Compound; System; Method; Remark; Energy of the segregated solute minus that of the solute on a substitutional site in bulk Au [eV]
fcc Au Σ9 (221)[1-10] symmetrical tilt grain boundary with Pb impurity; substitutional at an Au site 4.0 Å from the GB plane, one solute per 0.77 nm²; r2SCAN; this method missed its lab check; -0.20